{"formula": "Ce2PuS6", "sg": "Immm", "xc": "r2SCAN", "b-axis hole effective mass [m_e]": 0.37, "mh* (∥ c) [m_e]": 2.3, "a-axis hole mass mh,a [m_e]": 3.5}
{"formula": "tetragonal Ga₂Pd₉V", "sg": "P4/mmm", "xc": "r2SCAN", "bulk modulus B [GPa]": 176}
{"formula": "BaMgAu2Ga2", "sg": "P-3m1", "xc": "r2SCAN", "reflectance at 450 nm [%]": 47, "reflectance at 550 nm [%]": 49, "reflectance at 633 nm [%]": 54, "reflectance at 650 nm [%]": 56}
{"formula": "tetragonal SnLa₂O", "sg": "P4/nmm", "xc": "r2SCAN+rVV10", "E_f [eV atom⁻¹]": -2.12}
{"formula": "monoclinic Sn₅Tl₄Sb₈Se₂₄", "sg": "C2/m", "xc": "r2SCAN+rVV10", "small-sphere absorption in water over the 400–700 nm range [μm²/μm³]": 5.9, "small-sphere absorption in water over the 700–1350 nm range [μm²/μm³]": 1.5}
{"formula": "orthorhombic Sc₂Y₇La", "sg": "Immm", "xc": "r2SCAN", "bulk modulus B [GPa]": 38}
{"formula": "triclinic FeVP₂O₈F₂", "sg": "P1̄", "xc": "r2SCAN+U", "shortest P–O distance [Å]": 1.50, "shortest V–O distance [Å]": 1.81, "shortest V–F distance [Å]": 1.86, "shortest Fe–O distance [Å]": 1.95}
{"formula": "tetragonal CuRhGe", "sg": "P4/nmm", "xc": "r2SCAN", "zz component of the Ge electric-field-gradient tensor in its principal axis system [×10²¹ V/m²]": -0.18, "EFG asymmetry parameter η at the Ge site": 0.00, "magnitude of the Ge quadrupole coupling constant [MHz]": 0.874, "highest Ge NQR frequency [MHz]": 0.146}